First-principles data

* ordered KSe0.75S0.25 (space group P3m1): MACE-MPA-0 (machine-learned potential) single-crystal elastic constant C44 8.46 GPa, polycrystalline Poisson's ratio ν (Hill average) 0.248, longitudinal wave velocity of the polycrystalline aggregate 3.153 km/s, polycrystalline transverse sound velocity 1.826 km/s, Debye temperature from elastic constants 184.7 K
* Hg2CdZnO4 (space group I-42m): PET-OMat-S (machine-learned potential) (remark: doubtful: the cell is unstable against strain in DFT) single-crystal elastic constant C44 20.67 GPa, polycrystalline Poisson's ratio ν (Hill average) 0.415, longitudinal wave velocity of the polycrystalline aggregate 3.760 km/s, polycrystalline transverse sound velocity 1.435 km/s, Debye temperature from elastic constants 190.4 K
* WMoSi2 (space group P-6m2): PET-OMAD-S (machine-learned potential) single-crystal elastic constant C44 176.9 GPa, polycrystalline Poisson's ratio ν (Hill average) 0.350, longitudinal wave velocity of the polycrystalline aggregate 5.596 km/s, polycrystalline transverse sound velocity 2.690 km/s, Debye temperature from elastic constants 369.1 K
* Bi2Pt2LaBa (space group P-3m1): SevenNet-0 (machine-learned potential) single-crystal elastic constant C44 16.20 GPa, polycrystalline Poisson's ratio ν (Hill average) 0.381, longitudinal wave velocity of the polycrystalline aggregate 2.575 km/s, polycrystalline transverse sound velocity 1.129 km/s, Debye temperature from elastic constants 122.8 K
* Au2ScSb (space group I4/mmm): PET-MAD-S 1.6 (machine-learned potential) single-crystal elastic constant C44 16.18 GPa, polycrystalline Poisson's ratio ν (Hill average) 0.415, longitudinal wave velocity of the polycrystalline aggregate 3.358 km/s, polycrystalline transverse sound velocity 1.279 km/s, Debye temperature from elastic constants 159.8 K
* Hf2CO (space group P4/nmm): PBEsol single-crystal elastic constant C44 39.49 GPa
* Al5PtZn (space group P4/mmm): MACE-MPA-0 (machine-learned potential) single-crystal elastic constant C44 9.66 GPa, polycrystalline Poisson's ratio ν (Hill average) 0.412, longitudinal wave velocity of the polycrystalline aggregate 4.582 km/s, polycrystalline transverse sound velocity 1.771 km/s, Debye temperature from elastic constants 232.7 K
* Au2RhBa (space group R-3m): MACE-MPA-0 (machine-learned potential) single-crystal elastic constant C44 8.03 GPa, polycrystalline Poisson's ratio ν (Hill average) 0.339
* Nb2TiCN2 (space group I4mm): PET-OMAD-S (machine-learned potential) single-crystal elastic constant C44 137.5 GPa, polycrystalline Poisson's ratio ν (Hill average) 0.243, longitudinal wave velocity of the polycrystalline aggregate 8.269 km/s, polycrystalline transverse sound velocity 4.817 km/s, Debye temperature from elastic constants 729.9 K
* Sc2ZnO4 (space group R3m): rigid-ion Morse (force field) single-crystal elastic constant C44 70.52 GPa, polycrystalline Poisson's ratio ν (Hill average) 0.351, longitudinal wave velocity of the polycrystalline aggregate 7.577 km/s, polycrystalline transverse sound velocity 3.626 km/s, Debye temperature from elastic constants 524.5 K
* YLaP2 (space group P4/mmm): PET-MAD-S 1.6 (machine-learned potential) single-crystal elastic constant C44 40.94 GPa, polycrystalline Poisson's ratio ν (Hill average) 0.218, longitudinal wave velocity of the polycrystalline aggregate 5.622 km/s, polycrystalline transverse sound velocity 3.375 km/s, Debye temperature from elastic constants 378.1 K
* Na2Mg2Si2O7 (space group P-31m): PET-OMAD-S (machine-learned potential) single-crystal elastic constant C44 43.49 GPa, polycrystalline Poisson's ratio ν (Hill average) 0.270, longitudinal wave velocity of the polycrystalline aggregate 7.946 km/s, polycrystalline transverse sound velocity 4.463 km/s, Debye temperature from elastic constants 669.8 K
* Al2InFe3 (space group P4/mmm): PET-OMat-S (machine-learned potential) single-crystal elastic constant C44 74.72 GPa, polycrystalline Poisson's ratio ν (Hill average) 0.262, longitudinal wave velocity of the polycrystalline aggregate 5.253 km/s, polycrystalline transverse sound velocity 2.982 km/s, Debye temperature from elastic constants 414.2 K
* In4Al3P4Bi3 (space group R3m): PET-MAD-S 1.6 (machine-learned potential) single-crystal elastic constant C44 22.19 GPa, polycrystalline Poisson's ratio ν (Hill average) 0.297, longitudinal wave velocity of the polycrystalline aggregate 4.019 km/s, polycrystalline transverse sound velocity 2.159 km/s, Debye temperature from elastic constants 235.8 K
* Cd4MgS3Te2 (space group R3m): MACE-MPA-0 (machine-learned potential) single-crystal elastic constant C44 11.56 GPa, polycrystalline Poisson's ratio ν (Hill average) 0.353, longitudinal wave velocity of the polycrystalline aggregate 3.611 km/s, polycrystalline transverse sound velocity 1.722 km/s, Debye temperature from elastic constants 185.6 K
* Ga2LiGe (space group P4/mmm): PET-OMat-S (machine-learned potential) single-crystal elastic constant C44 28.44 GPa, polycrystalline Poisson's ratio ν (Hill average) 0.348, longitudinal wave velocity of the polycrystalline aggregate 4.238 km/s, polycrystalline transverse sound velocity 2.046 km/s, Debye temperature from elastic constants 265.0 K
* Sn8EuCa3 (space group P-3m1): PET-OMat-S (machine-learned potential) single-crystal elastic constant C44 23.40 GPa, highest phonon frequency at q = 0 for the cell used in the calculation 164.1 cm-1, mixing energy relative to CaSn2 and EuSn2 in the P-3m1 structure 4.758 meV per atom, polycrystalline Poisson's ratio ν (Hill average) 0.319, longitudinal wave velocity of the polycrystalline aggregate 3.159 km/s, polycrystalline transverse sound velocity 1.627 km/s
* Sn2CdMgAs4 (space group I-4): PBEsol single-crystal elastic constant C44 30.66 GPa, polycrystalline Poisson's ratio ν (Hill average) 0.314, longitudinal wave velocity of the polycrystalline aggregate 4.040 km/s, polycrystalline transverse sound velocity 2.104 km/s, Debye temperature from elastic constants 231.6 K
* Co4Cu3Ge2 (space group P-3m1): PET-OMat-S (machine-learned potential) single-crystal elastic constant C44 50.49 GPa, polycrystalline Poisson's ratio ν (Hill average) 0.358, longitudinal wave velocity of the polycrystalline aggregate 5.128 km/s, polycrystalline transverse sound velocity 2.408 km/s, Debye temperature from elastic constants 356.2 K
* WMoSi2C4 (space group P3m1): PET-OMAD-S (machine-learned potential) single-crystal elastic constant C44 61.89 GPa, polycrystalline Poisson's ratio ν (Hill average) 0.331, longitudinal wave velocity of the polycrystalline aggregate 7.012 km/s, polycrystalline transverse sound velocity 3.525 km/s, Debye temperature from elastic constants 522.1 K
* IrPtCuGa (space group F-43m): HSE06 single-crystal elastic constant C44 115.9 GPa, polycrystalline Poisson's ratio ν (Hill average) 0.343, longitudinal wave velocity of the polycrystalline aggregate 4.605 km/s, polycrystalline transverse sound velocity 2.253 km/s, Debye temperature from elastic constants 315.8 K
* AlWZrC (space group P-3m1): MACE-MPA-0 (machine-learned potential) single-crystal elastic constant C44 91.98 GPa, polycrystalline Poisson's ratio ν (Hill average) 0.267, longitudinal wave velocity of the polycrystalline aggregate 5.235 km/s, polycrystalline transverse sound velocity 2.950 km/s, Debye temperature from elastic constants 395.6 K
* HfCoGe2 (space group P4/nmm): PET-OMat-S (machine-learned potential) single-crystal elastic constant C44 94.53 GPa, polycrystalline Poisson's ratio ν (Hill average) 0.256, longitudinal wave velocity of the polycrystalline aggregate 4.833 km/s, polycrystalline transverse sound velocity 2.768 km/s, Debye temperature from elastic constants 364.1 K
* In3Sc2GaN6 (space group P3m1): PET-OMat-S (machine-learned potential) single-crystal elastic constant C44 79.03 GPa, polycrystalline Poisson's ratio ν (Hill average) 0.291, longitudinal wave velocity of the polycrystalline aggregate 6.527 km/s, polycrystalline transverse sound velocity 3.546 km/s, Debye temperature from elastic constants 514.6 K